Simulation summary

| crystal | symmetry | system | method | remark | highest-frequency Γ mode without LO–TO splitting [1/cm] |
|---|---|---|---|---|---|
| tetragonal Au3Cu | I4/mmm, no. 139 | (100) plane strained biaxially by +2.4%, remaining dimensions unchanged | r²SCAN | without LO-TO splitting | 133 |
| orthorhombic Ga4NP3 | Amm2, no. 38 | - | r²SCAN | without LO-TO splitting | 502 |
| tetragonal CdMgS4Zn2 | P-42m, no. 111 | +1% equibiaxial strain in (001) | r²SCAN | without LO-TO splitting | 351 |
| tetragonal Ge4HfNi2Ti | P4mm, no. 99 | at 10 GPa | PET-OMat-S (machine-learned potential) | without LO-TO splitting | 295 |
| rhombohedral AlBi3Se6 | R3m, no. 160 | - | PET-OMAD-S+D3(BJ) (machine-learned potential) | without LO-TO splitting | 312 |
| CuAl | Pnma | - | GGA-PBEsol | without LO-TO splitting | 357 |
| orthorhombic SeSi2 | Cmcm, no. 63 | at 2 GPa | r2SCAN+rVV10 | without LO-TO splitting | 540 |
| monoclinic ordered Hf0.5Zr0.5S2 | P2/m, no. 10 | under uniaxial strain of -3% in the [010] direction | SevenNet-0+D3(BJ) (machine-learned potential) | without LO-TO splitting | 342 |
| CuSbS | Pnma | - | r²SCAN | without LO-TO splitting | 334 |
| VRu2Ga | Fm-3m | - | HSE | without LO-TO splitting | 265 |
| monoclinic BrC2N2Na | C2/m, no. 12 | - | GGA-PBEsol | without LO-TO splitting | 2141 |
| tetragonal Al2CuNiTi2Zn2 | P-4m2, no. 115 | - | SevenNet-l3i5 (machine-learned potential) | without LO-TO splitting | 309 |
| cubic ordered Sr0.25Ca0.75O | Pm-3m, no. 221 | +1% equibiaxial strain in (001) | r²SCAN | without LO-TO splitting | 413 |
| monoclinic Bi2BrISe2 | Pm, no. 6 | under uniaxial strain of +1.6% in the [001] direction | DFT-LDA | without LO-TO splitting | 179 |
| rocksaline MgMoN2 | - | - | GGA-PBEsol | without LO-TO splitting | 780 |
| Ru3CoNi2 | Pmmm | - | PET-OMat-S (machine-learned potential) | without LO-TO splitting | 231 |
| monoclinic aluminum antimonate | P21/c, no. 14 | at the lattice parameters of ScSbO4 | GGA-PBEsol | without LO-TO splitting | 655 |
| orthorhombic ordered Sc0.8Ga0.2N | Immm, no. 71 | - | r²SCAN | without LO-TO splitting | 677 |
| 1T-niobium diselenide | - | +3.6% shear deformation between [11-20] and [0001] | r2SCAN+D3(BJ) | without LO-TO splitting | 311 |
| tetragonal PbTi2Zn | P4/mmm, no. 123 | - | HSEsol | without LO-TO splitting | 291 |
| hexagonal CsS2Y | P63/mmc, no. 194 | - | GGA-PBEsol | without LO-TO splitting | 304 |
| La2Cu2GeGa | P-6m2 | - | GGA-PBEsol | without LO-TO splitting | 210 |
| cubic Ba3OZn | Pm-3m, no. 221 | at the lattice parameters of Ca3ZnO | GGA-PBEsol | without LO-TO splitting | 379 |
| trigonal SSeTe4Zn6 | P3m1, no. 156 | - | PET-MAD-S 1.6 (machine-learned potential) | without LO-TO splitting | 309 |